Relaxed structures from a DFT study of Si on C's site near the interface of Al2O3 on 4H-SiC(0001)

They can include metastable forms and reference structures, such as a clean host or a free molecule. Learned potentials proposed many of the starting structures, and made any amorphous part.

A periodic cell (Al50C74H4O81Si76, charge +3, net moment 1 μB), relaxed in HSE06:
285
Lattice="11.0974 0 0 -0.4268 11.0892 0 0.2194 0.2714 24.2736" pbc="T T T"
C 8.164 0.777 0.117
C 5.587 9.62 0.131
C 2.53 10.505 0.14
C 10.289 3.035 0.23
C 7.296 3.714 0.22
C 4.271 4.365 0.183
C 6.512 6.626 0.195
C 0.365 8.204 0.191
C 8.648 8.895 0.237
C 0.028 0.068 0.28
C 5.16 1.481 0.305
C 2.187 2.325 0.342
C 1.242 5.151 0.363
C 9.452 5.942 0.428
Si 6.495 0.262 0.801
Si 8.583 2.484 0.803
Si 4.887 6.003 0.812
Si 6.878 8.381 0.783
Si 0.437 1.811 0.88
Si 5.616 3.208 0.859
Si 7.739 5.4 0.907
Si 1.422 6.915 0.938
Si 3.943 9.436 0.911
Si 0.846 9.893 0.86
Si 8.978 10.66 0.855
Si 3.466 1.081 0.96
Si 2.619 4.013 1.016
Si 9.839 7.67 0.996
Si 10.648 4.668 1.069
C 6.453 0.272 2.717
C 8.582 2.496 2.73
C 4.724 6.198 2.696
C 6.888 8.419 2.697
C 3.866 9.193 2.748
C 3.454 1.032 2.805
C 0.476 1.781 2.772
C 5.588 3.24 2.755
C 2.6 3.998 2.849
C 7.717 5.448 2.788
C 1.724 6.943 2.775
C 9.861 7.684 2.842
C 0.902 9.907 2.75
C 9.006 10.646 2.75
C 10.698 4.713 2.892
Si 5.178 7.933 3.341
Si 1.738 0.539 3.413
Si 9.855 1.28 3.397
Si 6.882 2.001 3.376
Si 3.898 2.763 3.437
Si 8.976 4.204 3.445
Si 6.017 4.959 3.404
Si 3.03 5.725 3.413
Si 8.137 7.182 3.41
Si 2.161 8.683 3.398
Si 10.283 9.425 3.411
Si 7.304 10.142 3.376
Si 4.333 10.909 3.419
Si 0.892 3.482 3.469
Si 0.018 6.447 3.482
C 5.162 7.934 5.249
C 1.749 0.538 5.298
C 9.859 1.285 5.293
C 6.871 2.01 5.277
C 3.89 2.758 5.314
C 0.9 3.492 5.337
C 8.992 4.227 5.323
C 6.007 4.978 5.289
C 3.032 5.727 5.297
C 0.043 6.454 5.341
C 8.143 7.195 5.295
C 2.177 8.67 5.286
C 10.29 9.424 5.296
C 7.299 10.145 5.272
C 4.315 10.89 5.295
Si 6.451 0.286 5.917
Si 3.456 1.031 5.928
Si 0.469 1.765 5.939
Si 8.569 2.502 5.933
Si 5.601 3.249 5.923
Si 2.609 3.995 5.938
Si 7.717 5.471 5.927
Si 4.738 6.217 5.92
Si 1.754 6.951 5.943
Si 9.852 7.7 5.928
Si 6.865 8.428 5.912
Si 3.886 9.162 5.916
Si 0.9 9.903 5.928
Si 9.002 10.65 5.917
Si 10.707 4.722 5.952
C 6.442 0.284 7.8
C 3.462 1.034 7.807
C 0.479 1.766 7.819
C 8.568 2.507 7.818
C 5.609 3.259 7.806
C 2.613 3.995 7.819
C 10.713 4.726 7.828
C 7.731 5.48 7.803
C 4.743 6.217 7.806
C 1.756 6.942 7.823
C 9.86 7.701 7.802
C 6.865 8.429 7.799
C 3.884 9.165 7.809
C 0.908 9.895 7.81
C 9.003 10.652 7.802
Si 5.171 1.532 8.432
Si 10.277 2.994 8.444
Si 4.322 4.49 8.442
Si 9.432 5.985 8.447
Si 8.569 8.931 8.442
Si 10.72 11.127 8.438
Si 8.133 0.782 8.451
Si 2.189 2.27 8.452
Si 7.307 3.773 8.461
Si 1.325 5.219 8.464
Si 6.449 6.707 8.455
Si 3.458 7.446 8.459
Si 0.47 8.174 8.454
Si 5.585 9.655 8.463
Si 2.606 10.408 8.458
C 8.114 0.774 10.345
C 5.18 1.543 10.301
C 10.273 2.977 10.319
C 4.331 4.481 10.329
C 9.455 6.003 10.311
C 6.462 6.702 10.332
C 0.487 8.158 10.342
C 8.572 8.938 10.316
C 10.734 11.111 10.315
C 2.204 2.273 10.354
C 7.325 3.8 10.367
C 1.329 5.198 10.363
C 3.456 7.437 10.352
C 5.578 9.642 10.363
C 2.613 10.419 10.36
Si 0.485 1.751 10.911
Si 8.56 2.498 10.917
Si 5.634 3.257 10.928
Si 10.693 4.715 10.946
Si 9.012 10.652 10.925
Si 6.405 0.273 11.003
Si 3.497 1.058 10.979
Si 2.633 3.992 10.957
Si 7.794 5.541 11.049
Si 4.768 6.206 10.953
Si 1.758 6.908 10.98
Si 9.869 7.715 10.973
Si 6.885 8.412 11.01
Si 3.876 9.152 10.983
Si 0.915 9.87 10.966
H 0.519 1.702 12.382
H 4.747 6.185 12.44
O 10.564 4.676 12.521
O 6.157 0.291 12.619
O 3.639 1.159 12.65
O 8.436 2.457 12.567
O 5.633 3.196 12.591
O 2.793 4.013 12.626
O 1.853 6.868 12.634
O 9.765 7.904 12.614
O 6.92 8.295 12.602
O 3.728 9.257 12.635
O 0.899 9.673 12.604
O 9.108 10.745 12.551
O 7.99 5.739 12.66
Al 4.23 10.842 13.513
Al 4.053 2.93 13.565
Al 8.128 7.441 13.568
Al 9.391 4.092 13.689
Al 2.05 8.488 13.689
Al 10.202 9.441 13.7
Al 9.591 1.037 13.78
Al 6.927 2.401 13.785
Al 2.567 5.428 13.937
O 10.364 2.611 14.119
O 10.495 11.111 14.453
O 7.973 1.046 14.6
O 5.172 1.988 14.645
O 7.773 3.794 14.597
O 8.738 8.908 14.615
O 3.958 4.422 14.706
O 2.869 7.094 14.741
O 2.753 10.149 14.672
O 0.528 8.806 14.798
O 2.041 1.645 14.934
O 1.286 4.546 14.946
Al 1.103 11.024 14.941
Al 0.731 2.788 15.067
O 9.791 5.229 15.057
O 7.656 6.841 15.249
O 5.11 10.59 15.241
Al 7.974 5.162 15.736
Al 6.72 11.23 15.809
Al 0.17 5.501 15.962
Al 4.776 1.32 16.241
Al 8.185 8.407 16.223
Al 3.827 9.629 16.161
Al 4.467 4.385 16.389
Al 2.872 7.166 16.503
O 10.945 2.369 16.62
O 0.993 6.904 16.648
Al 0.417 8.643 16.613
O 6.245 4.394 16.747
O 0.63 10.649 16.698
O 4.562 8.005 16.781
O 6.424 1.406 16.914
O 7.433 10.05 16.884
O 2.35 8.883 16.986
O 4.044 2.76 17.064
O 9.747 8.486 17.172
O 3.538 11.091 17.242
O 8.904 5.096 17.331
O 3.269 5.523 17.26
Al 0.245 0.948 17.562
O 0.364 4.673 17.581
Al 6.864 2.978 17.691
Al 10.038 3.571 17.72
O 7.322 7.495 17.72
O 8.542 2.627 18.062
Al 1.904 10.424 18.066
Al 5.637 7.807 18.182
O 1.825 1.146 18.406
Al 1.891 5.085 18.357
Al 8.686 6.531 18.355
Al 3.288 2.139 18.518
O 9.699 11.204 18.578
O 0.627 9.079 18.69
Al 7.157 10.327 18.664
O 5.553 9.542 18.792
Al 9.901 9.143 18.968
O 10.627 2.62 19.212
O 2.392 3.548 19.2
O 4.675 1.363 19.41
Al 9.154 1.474 19.384
O 6.228 3.52 19.362
O 9.87 7.288 19.444
O 7.402 0.816 19.545
O 5.382 6.489 19.498
Al 4.372 10.673 19.467
O 8.204 9.323 19.626
O 1.565 6.23 19.703
O 2.665 10.369 19.707
O 8.158 5.568 19.765
Al 1.539 8.028 19.801
Al 6.499 5.171 19.932
Al 1.018 2.793 20.071
O 3.322 8.091 20.081
Al 5.933 2.131 20.451
Al 9.415 6.287 20.919
Al 4.337 7.005 20.948
O 10.226 9.711 21.013
O 1.487 1.371 21.066
O 9.606 1.192 21.21
O 0.676 4.074 21.237
O 4.598 10.381 21.262
O 1.354 8.805 21.425
Al 8.513 9.194 21.41
Al 2.972 9.507 21.375
Al 11.126 0.3 21.503
Al 1.454 5.699 21.463
O 4.415 2.608 21.598
O 3.386 5.553 21.643
O 8.28 7.407 21.716
O 7.182 2.341 21.808
O 6.444 5.144 21.78
O 10.985 6.758 21.764
O 5.716 7.891 21.793
O 9.222 4.665 22.022
O 7.276 10.362 21.98
Al 2.981 1.486 22.084
Al 8.24 0.946 22.361
Al 5.716 9.627 22.387
Al 7.637 3.954 22.517
Al 6.861 6.788 22.513
Al -0.046 8.495 22.476
Al 3.948 4.094 22.585
O 3.49 8.212 22.602
Al 10.788 4.133 22.727
O 2.771 10.999 22.956
O 9.338 9.125 23.135
O 0.382 0.303 23.153
O 2.611 2.834 23.183
O 1.181 5.202 23.258
H 5.363 1.772 23.485
H 9.72 6.25 23.613
Si 3.577 7.767 24.12

A periodic cell (Al50C75H4O81Si75), relaxed in r2SCAN:
285
Lattice="11.0974 0 0 -0.4268 11.0892 0 0.2194 0.2714 24.2736" pbc="T T T"
C 8.173 0.779 0.123
C 0.478 8.194 0.14
C 10.328 3.082 0.196
C 7.313 3.73 0.22
C 4.285 4.432 0.151
C 6.513 6.667 0.182
C 8.731 8.899 0.248
C 5.61 9.61 0.218
C 2.663 10.335 0.244
C 0.024 0.027 0.256
C 5.178 1.493 0.281
C 2.211 2.285 0.315
C 3.487 7.515 0.267
C 1.307 5.225 0.367
C 9.475 5.977 0.416
Si 6.481 0.252 0.801
Si 8.608 2.517 0.788
Si 5.603 3.243 0.821
Si 4.766 6.179 0.75
Si 1.758 7.005 0.842
Si 6.875 8.408 0.821
Si 0.975 9.88 0.836
Si 3.488 0.953 0.87
Si 0.462 1.882 0.884
Si 7.741 5.442 0.882
Si 8.962 10.737 0.943
Si 2.658 4.02 0.978
Si 10.722 4.735 1.048
Si 9.977 7.688 0.977
Si 3.942 9.2 0.957
C 6.469 0.288 2.727
C 8.606 2.51 2.722
C 5.603 3.253 2.733
C 4.752 6.21 2.695
C 6.921 8.422 2.73
C 0.907 9.912 2.748
C 3.473 1.034 2.766
C 0.489 1.781 2.762
C 2.621 4.004 2.824
C 7.74 5.462 2.774
C 1.77 6.961 2.756
C 9.905 7.695 2.829
C 3.92 9.177 2.821
C 9.01 10.653 2.792
C 10.726 4.729 2.876
Si 1.775 0.538 3.396
Si 9.869 1.302 3.41
Si 6.893 2.017 3.361
Si 3.917 2.754 3.406
Si 9.002 4.227 3.428
Si 6.027 4.977 3.379
Si 3.063 5.742 3.401
Si 8.178 7.188 3.405
Si 5.198 7.925 3.38
Si 2.202 8.684 3.407
Si 10.314 9.427 3.419
Si 7.3 10.151 3.401
Si 4.343 10.901 3.409
Si 0.922 3.502 3.453
Si 0.082 6.467 3.454
C 1.765 0.544 5.291
C 9.876 1.294 5.298
C 6.889 2.022 5.271
C 3.906 2.763 5.298
C 0.919 3.497 5.325
C 9.014 4.237 5.312
C 6.029 4.984 5.279
C 3.053 5.73 5.297
C 0.069 6.461 5.329
C 8.171 7.199 5.296
C 5.19 7.93 5.283
C 2.192 8.678 5.3
C 10.305 9.428 5.304
C 7.31 10.151 5.291
C 4.331 10.902 5.298
Si 6.461 0.299 5.919
Si 3.474 1.039 5.923
Si 0.489 1.771 5.937
Si 8.582 2.517 5.931
Si 5.616 3.26 5.915
Si 2.63 3.999 5.931
Si 10.726 4.733 5.943
Si 7.734 5.476 5.926
Si 4.76 6.216 5.928
Si 1.774 6.955 5.944
Si 9.876 7.7 5.932
Si 6.887 8.428 5.929
Si 3.906 9.171 5.921
Si 0.915 9.909 5.932
Si 9.017 10.653 5.925
C 6.454 0.295 7.8
C 3.471 1.042 7.803
C 0.489 1.772 7.817
C 8.579 2.517 7.816
C 5.617 3.267 7.802
C 2.624 3.999 7.816
C 10.726 4.732 7.823
C 7.742 5.483 7.807
C 4.757 6.218 7.815
C 1.77 6.947 7.826
C 9.874 7.703 7.806
C 6.882 8.432 7.813
C 3.899 9.172 7.814
C 0.917 9.902 7.814
C 9.016 10.656 7.806
Si 8.149 0.787 8.444
Si 5.183 1.539 8.426
Si 2.2 2.273 8.448
Si 10.291 2.999 8.441
Si 4.334 4.492 8.444
Si 8.587 8.93 8.449
Si 10.732 11.13 8.442
Si 7.317 3.775 8.463
Si 1.338 5.221 8.461
Si 9.446 5.985 8.451
Si 6.466 6.706 8.463
Si 3.475 7.448 8.459
Si 0.483 8.175 8.457
Si 5.605 9.662 8.463
Si 2.619 10.41 8.452
C 8.127 0.782 10.334
C 5.18 1.553 10.293
C 10.277 2.987 10.32
C 4.331 4.489 10.337
C 9.459 6.003 10.321
C 6.469 6.705 10.347
C 0.487 8.163 10.349
C 8.579 8.939 10.324
C 10.734 11.117 10.325
C 2.203 2.28 10.353
C 7.323 3.797 10.379
C 1.331 5.205 10.364
C 3.462 7.445 10.354
C 5.593 9.659 10.366
C 2.616 10.422 10.351
Si 0.481 1.764 10.909
Si 8.559 2.503 10.906
Si 5.619 3.265 10.937
Si 9.003 10.657 10.924
Si 6.412 0.301 10.981
Si 3.493 1.062 10.956
Si 2.627 4.003 10.951
Si 10.691 4.728 10.952
Si 7.788 5.545 11.047
Si 4.767 6.219 10.954
Si 1.757 6.92 10.97
Si 9.861 7.724 10.977
Si 6.878 8.426 11.005
Si 3.885 9.169 10.964
Si 0.915 9.882 10.96
H 0.512 1.725 12.384
H 4.733 6.19 12.444
O 10.569 4.671 12.534
O 6.193 0.375 12.611
O 3.626 1.146 12.626
O 8.436 2.434 12.561
O 5.59 3.187 12.604
O 2.765 4.019 12.626
O 1.838 6.872 12.63
O 9.744 7.904 12.628
O 6.907 8.297 12.602
O 3.772 9.266 12.612
O 0.905 9.688 12.601
O 9.073 10.741 12.556
O 7.997 5.718 12.676
Al 4.268 10.842 13.493
Al 3.971 2.885 13.579
Al 8.097 7.447 13.588
Al 6.894 2.345 13.745
Al 9.342 4.128 13.679
Al 2.021 8.499 13.681
Al 10.167 9.429 13.725
Al 9.568 1.057 13.767
Al 2.564 5.45 13.925
O 10.322 2.64 14.148
O 10.51 11.134 14.402
O 7.96 1.035 14.611
O 5.102 1.918 14.633
O 7.718 3.776 14.568
O 8.685 8.912 14.638
O 2.724 10.172 14.589
O 3.918 4.394 14.725
O 2.907 7.116 14.71
O 2.058 1.755 14.828
O 0.474 8.714 14.767
Al 1.136 11.119 14.843
O 1.252 4.611 14.932
Al 0.713 2.864 15.048
O 9.729 5.259 15.065
O 5.188 10.437 15.108
O 7.568 6.842 15.258
Al 7.848 5.144 15.723
Al 6.685 11.19 15.796
Al 0.124 5.559 15.942
Al 3.863 9.64 16.063
Al 4.71 1.418 16.271
Al 8.098 8.399 16.26
Al 4.428 4.421 16.414
Al 2.919 7.213 16.471
O 11.016 2.456 16.638
O 1.045 6.893 16.648
Al 0.424 8.629 16.595
O 0.635 10.696 16.576
O 6.213 4.375 16.693
O 4.577 8.066 16.793
O 2.342 8.913 16.848
O 6.364 1.379 16.881
O 7.403 10.058 16.924
O 3.482 11.135 17.008
O 9.723 8.459 17.104
O 4.042 2.812 17.164
O 3.277 5.584 17.23
O 8.749 5.071 17.315
Al 0.274 0.964 17.484
Al 6.858 2.943 17.62
O 0.251 4.783 17.589
Al 9.948 3.625 17.683
O 7.219 7.538 17.803
O 8.522 2.552 17.901
Al 1.953 10.492 17.853
O 1.858 1.14 18.337
Al 1.812 5.307 18.296
Al 8.507 6.453 18.386
Al 5.435 7.842 18.365
O 10.141 0.267 18.493
Al 3.233 2.199 18.617
O 0.611 9.025 18.583
Al 7.183 10.347 18.715
Al 9.951 8.927 18.88
O 5.602 9.609 18.979
O 2.287 3.683 19.096
O 10.407 2.898 19.287
O 6.219 3.395 19.304
Al 9.19 1.511 19.377
O 9.773 7.19 19.385
O 2.606 10.084 19.419
O 4.556 1.175 19.545
O 5.488 6.279 19.475
O 7.407 0.864 19.567
O 1.656 6.499 19.621
O 3.776 7.968 19.598
O 8.38 9.43 19.641
Al 1.994 8.374 19.682
O 8.168 5.434 19.807
Al 4.24 10.416 19.8
Al 0.836 3.182 20.004
Al 6.524 4.994 19.977
Al 5.992 1.992 20.386
Al 4.424 6.911 20.805
Al 9.4 6.262 20.916
O 1.266 1.819 20.957
O 0.633 4.456 21.143
O 9.677 1.019 21.152
O 10.47 9.637 21.16
Al 1.495 6.054 21.401
Al 8.607 9.248 21.425
Al 0.341 0.309 21.495
O 4.361 2.706 21.505
O 1.788 8.42 21.527
O 3.401 5.633 21.583
O 4.353 10.283 21.594
O 8.283 7.447 21.697
O 5.682 7.826 21.731
Al 2.834 1.635 21.817
O 7.223 2.298 21.798
O 6.467 5.09 21.808
O 10.909 6.821 21.765
O 7.221 10.296 21.979
O 1.803 11.066 21.984
O 9.227 4.688 22.061
Al 8.319 0.878 22.33
Al 0.143 8.459 22.387
Al 7.665 3.913 22.533
Al 6.859 6.781 22.491
Al 5.653 9.492 22.517
Al 2.823 9.722 22.547
Al 3.917 4.165 22.553
Al 10.865 4.301 22.701
O 2.584 2.835 23.144
O 11.039 0.405 23.223
O 1.259 5.321 23.223
O 3.718 8.243 23.167
O 9.323 9.158 23.197
H 5.388 1.754 23.459
H 9.739 6.315 23.603
